{"compound": "substitutional Zn on an Hf site near the amorphous HfO2/amorphous InGaZn4O7 interface", "system": "7-coordinated site (all O) in amorphous HfO2, 1.0 Å away from interface 2", "method": "HSE06", "remark": "one site in one model", "total spin moment in charge state -2 [Bohr magnetons]": 0.00, "Zn–O bond length, the shortest bond of the Zn atom, in charge state -2 [Å]": 2.012, "atomic charge of Zn in the intrinsic atomic orbital basis, charge state -2 [e]": 1.51}
{"compound": "As-for-Ga substitution in a freestanding monolayer of GaS", "method": "HSE06", "remark": "such sites, shapes and spins missed their lab check", "total magnetic moment (spin only) in charge state -2 [Bohr magnetons]": 0.0, "d_min(As–S) in charge state -2 [Å]": 2.31, "Bader charge on As (q = -2) [e]": -0.20}
{"compound": "interstitial O near the interface of monoclinic HfO2(001) on amorphous SiO2", "system": "2.3 Å into the monoclinic HfO2 from interface 2, bonded to 3 Hf at charge 0, bonded to 3 Hf at charge -2", "method": "HSE06", "remark": "one site in one model; the defect moves or rebonds away from this site", "total spin moment in charge state 0 [Bohr magnetons]": 0.00, "O–Hf bond length, the shortest bond of the O atom, in charge state 0 [Å]": 2.025, "atomic charge of O in the intrinsic atomic orbital basis, charge state 0 [e]": -0.75}
{"compound": "substitutional Cu on an Ga site near the amorphous Al2O3/amorphous InGa3Zn2O8 interface", "system": "4-coordinated site (all O) in amorphous InGa3Zn2O8, 0.4 Å away from interface 1", "method": "HSE06", "remark": "one site in one model", "total spin moment in charge state -1 [Bohr magnetons]": 1, "Cu–O bond length, the shortest bond of the Cu atom, in charge state -1 [Å]": 1.925, "atomic charge of Cu in the intrinsic atomic orbital basis, charge state -1 [e]": 1.34, "largest local magnetic moment by Hirshfeld analysis, on Cu, charge state -1 [Bohr magnetons]": 0.77}